gallium antimonide-I, -2.4% biaxial strain parallel to (001), zero out-of-plane strain by PET-OMAD-S (machine-learned potential) → energy relative to the unstrained cell 11.71 meV/atom, mean in-plane stress, positive in tension -2.896 GPa
BiO3Sc (Cc, no. 9), +1.5% uniaxial strain parallel to [001] by MACE-MPA-0+D3(BJ) (machine-learned potential) → energy relative to the unstrained cell 1.644 meV/atom, uniaxial stress, positive in tension 2.545 GPa
Mo2Ru3 (P3m1, no. 156), -0.75% uniaxial strain parallel to [0001] by PET-OMAD-S (machine-learned potential) → energy relative to the unstrained cell 1.039 meV/atom, uniaxial stress, positive in tension -3.098 GPa
L21 Co2GeMn, (111) plane strained biaxially by -1% by SevenNet-0 (machine-learned potential) → energy relative to the unstrained cell 1.489 meV/atom, mean in-plane stress, positive in tension -2.104 GPa
Au4In3Sb2Sn3 (R3m, no. 160), (0001) plane strained biaxially by +1% by PET-OMAD-S (machine-learned potential) → energy relative to the unstrained cell 0.246 meV/atom, mean in-plane stress, positive in tension 0.122 GPa
CrGeAl2 (I4/mmm), +1.8% shear strain between [100] and [001] by MACE-MPA-0 (machine-learned potential) → energy relative to the unstrained cell 1.014 meV/atom, shear stress 1.266 GPa
SSe7Sn3Ti (P3m1, no. 156), +1.5% biaxial strain parallel to (0001), zero out-of-plane strain by r²SCAN+D3(BJ) → energy relative to the unstrained cell 4.991 meV/atom, mean in-plane stress, positive in tension 2.075 GPa
La5Sb8Y3 (R-3m, no. 166), +2.25% biaxial strain parallel to (0001), zero out-of-plane strain by HSE06 → energy relative to the unstrained cell 13.14 meV/atom, mean in-plane stress, positive in tension 2.788 GPa